Simulation summary

At the DFT (PBE) level, Zr$_{3}$MnNi$_{2}$Ge$_{6}$ (space group Immm) shows a net spin moment of 0.00 μB/atom. According to PBE+U, BaMnSb$_{2}$ (space group I4/mmm) (3 GPa) has a net spin moment of 0.00 μB/atom. At the DFT (PBE) level, HfCr3N4 (space group Cmmm) shows a net spin moment of 1.02 μB/atom. At the DFT (PBEsol) level, ZrVN$_{2}$ (space group P4/mmm) (remark: doubtful) shows a net spin moment of 0.14 μB/atom.